We ran rev-vdW-DF2//r²SCAN+rVV10 on the reaction O-Sn(NMe2)3* + H2O → O-Sn(NMe2)2(OH)* + HNMe2 (co-reactant's ligand exchange; following O-H* + Sn(NMe2)4 → O-Sn(NMe2)3* + HNMe2; the grafted Sn is bonded to one O and one OH of the surface) on hydroxylated wurtzite ZnO(0001), with 5.6 bridging OH per nm² (1.08 nm² cell) (remark: r2SCAN+rVV10 missed its lab check on barriers; a higher saddle may lie on the way; the barrier may be largely the molecule's release from another site; the polar slab has an unscreened field) and found that its activation energy from the adsorbed state is 1.23 eV, its TS energy vs. separated reactants is 0.07 eV and its reverse activation energy from the adsorbed products is 1.07 eV. When the reaction O-Sn(NMe2)3* + H2O2 → O-Sn(NMe2)2(OOH)* + HNMe2 (co-reactant's ligand exchange; following O-H* + Sn(NMe2)4 → O-Sn(NMe2)3* + HNMe2; the grafted Sn is bonded to one O of the surface) on α-cristobalite SiO2(101) with 4.9 single silanols per nm² (1.63 nm² cell) is calculated with HSE06-D3(BJ)//r²SCAN+rVV10 (remark: r2SCAN+rVV10 missed its lab check on barriers), the activation energy from the adsorbed state is 0.26 eV, the energy of the transition state with respect to the infinitely separated reactants is -0.61 eV, the reverse activation energy relative to the adsorbed products is 0.37 eV and the overall barrier for reaction and desorption, taken as the largest uphill energy difference from any earlier to any later state is 0.79 eV.